DFT results

According to vdW-DF-cx, rhombohedral PZT 50/50 (Pb₂ZrTiO₆) in R3m, rhombohedral has an E_f of -2.51 eV atom⁻¹.
At the r2SCAN level, rhombohedral TbAuO₂ in R3̄m, rhombohedral shows an E_f of -2.44 eV atom⁻¹.
At the PBE level, cubic Gd₄Mg₃Ag₉ in Pm3̄m, cubic shows an E_f of -0.27 eV atom⁻¹.
At the PBE level, tetragonal LiFeCrF₆ in P4₂nm, tetragonal shows an E_f of -2.49 eV atom⁻¹.
According to r2SCAN+U, Cs3Zn2CoF9 in R-3m has an E_f of -2.75 eV atom⁻¹.
According to PBE, triclinic Re₃S₂I₃Br₂ in P1̄, triclinic has an E_f of -0.41 eV atom⁻¹.
At the r2SCAN level, rhombohedral Sr₃Er₂O₆ in R3̄c, rhombohedral shows an E_f of -3.34 eV atom⁻¹.
At the r2SCAN+rVV10 level, monoclinic TlLu₅Se₈ in C2/m, monoclinic shows an E_f of -1.90 eV atom⁻¹.
At the r2SCAN level, cubic Zr₈Nb₃Zn₅ in Pm3̄m, cubic (without spin polarization) shows an E_f of -0.13 eV atom⁻¹.
At the r2SCAN level, orthorhombic cadmium disulfate (CdS₂O₇) in P2₁2₁2₁, orthorhombic shows an E_f of -1.40 eV atom⁻¹.
According to r2SCAN+rVV10, orthorhombic KFe₄AsTe₃ in Amm2, orthorhombic has an E_f of -0.27 eV atom⁻¹.
According to r2SCAN, NaBa2RhO6 in Imm2 has an E_f of -1.80 eV atom⁻¹.